Computed values

Crystal, System, Method, Remark, Nuclear quadrupole interaction constant C_Q(¹¹⁵In) [MHz]
amorphous InGaZnO4, "In atom (bonded to 6 O; 3.50 Å from the defect) at interstitial H (charge -1; as H on metal; nearest metals Zn at 1.6 Å, Zn at 1.8 Å, Ga at 2.6 Å, Zn at 2.7 Å and In at 3.2 Å)", LAK on r2SCAN geometries, "such values missed their lab check, which had only other elements; a learned potential made the glass; usually not the lowest form at this charge", -117